Calculated properties

rhombohedral FrBi(SO4)2 in #148 by r2SCAN shifted to the HSE06 gap → n⊥c (λ = 589 nm) 1.72, refractive index at 589 nm for light polarized along c 1.73